## orthorhombic K2PdS2 (space group Pbam, #55)
DFT (PBEsol) results
bulk modulus: 35 GPa

## Y2NiZn (space group P4/mmm)
DFT (PBEsol) results
bulk modulus: 79 GPa

## orthorhombic Au8AgIn2 (space group Immm, #71)
PET-MAD-S 1.6 (machine-learned potential) results
bulk modulus: 98 GPa

## tetragonal ordered Zr0.8Ti0.2N (space group I4/m, #87)
DFT (PBEsol) results
bulk modulus: 270 GPa

## trigonal Co2In3 (space group P-3m1, #164)
DFT (PBEsol) results
bulk modulus: 116 GPa

## cubic Ti5Cu3 (space group Im-3m, #229)
r2SCAN meta-GGA results
bulk modulus: 132 GPa

## monoclinic ordered Hf0.5Ti2.5VN2 (space group Pm, #6)
GFN1-xTB (tight binding) results
bulk modulus: 186 GPa

## orthorhombic Cu2CdSiSe4 (space group Aem2, #39)
PET-MAD-S 1.6 (machine-learned potential) results
bulk modulus: 57 GPa

## tetragonal CaNi4Si2 (space group P42/mnm, #136)
DFT (PBEsol) results
bulk modulus: 154 GPa

## orthorhombic HfNb11 (space group Cmmm, #65)
PET-MAD-S 1.6 (machine-learned potential) results
bulk modulus: 114 GPa

## tetragonal Nb2CoIrPb2 (space group P-4m2, #115)
HSE06 hybrid DFT results
bulk modulus: 170 GPa

## CdZn2HgSe4 (space group I-4)
Stillinger-Weber (force field) results
bulk modulus: 59 GPa

## K4Ag2Au2SeS3 (space group Imm2)
DFT (PBEsol) results
bulk modulus: 38 GPa

## tetragonal Mn8Si (space group I4/mmm, #139)
r2SCAN meta-GGA results
bulk modulus: 288 GPa

## PbSb2O6 (space group P-31m)
DFT (PBEsol) results
bulk modulus: 102 GPa

## rhombohedral Ru3Rh3Co (space group R3m, #160)
MACE-MPA-0 (machine-learned potential) results
bulk modulus: 282 GPa

## orthorhombic ordered Cd0.2Zn0.8Se0.6Te0.4 (space group Imm2, #44)
PET-OMat-S (machine-learned potential) results
bulk modulus: 47 GPa

## monoclinic Co3In2O8 (space group C2/m, #12)
PET-OMat-S (machine-learned potential) results
bulk modulus: 165 GPa

## W2MoSi5C8 (space group R3m)
PET-OMAD-S (machine-learned potential) results
bulk modulus: 219 GPa

## trigonal Fe2Ni7 (space group P-31m, #162)
DFT (PBEsol) results
bulk modulus: 221 GPa

## orthorhombic Ti3MoPt (space group Cmcm, #63)
EAM (force field) results
bulk modulus: 160 GPa

## monoclinic ordered In0.6Al0.3Ga0.1P (space group C2, #5)
SevenNet-0 (machine-learned potential) results
bulk modulus: 65 GPa

## Fe3Co6Ni4Pd2 (space group Cm)
MACE-MPA-0 (machine-learned potential) results
bulk modulus: 177 GPa

## Co3Pt2Ni4 (space group C2/m)
SevenNet-l3i5 (machine-learned potential) results
bulk modulus: 245 GPa